La2PtPdP2 (space group P-6m2) by GGA-PBEsol => cell volume per atom 20.5 Å³ per atom
C₂Ge₇Si₃ (space group P3m1) by LDA => cell volume per atom 17.8 Å³ per atom
PtSSe (space group C2/m) by rVV10 => cell volume per atom 22.1 Å³ per atom
NbIn3 (space group Fmmm) by GGA-PBEsol => cell volume per atom 20.3 Å³ per atom